{"compound": "a-InGaZnO4 (low density, 5.24 g/cc)", "system": "Ga atom (bonded to 4 O; 3.86 Å from the defect) at interstitial H (charge -1; as a hydroxyl; nearest metals Ga at 2.4 Å, Zn at 2.5 Å, Zn at 2.5 Å, In at 2.6 Å and In at 3.1 Å)", "method": "DFT (r2SCAN)", "remark": "such values missed their lab check; a learned potential made the glass; metals trap two of the electrons, and in HSE06 such forms are almost never as stable as charge +1; includes a lasting rearrangement of the glass", "⁷¹Ga quadrupolar coupling constant C_Q [MHz]": 15.0, "asymmetry parameter of the nuclear quadrupole interaction": 0.66}